DFT results

According to r²SCAN+rVV10, a single tungsten adatom on tungsten (110) with gallium on a quarter of the top-layer lattice sites (remark: the added element's arrangement is assumed) has a shortest distance to an W atom at the most stable adsorption site of 2.45 Å, a vertical distance above the outermost atom of the clean surface, at the minimum-energy site of 1.52 Å, a QTAIM (Bader) charge at the minimum-energy site of -0.18 e and an unsigned Hirshfeld spin moment of the adatom in its ground-state adsorption site of 0.00 μB.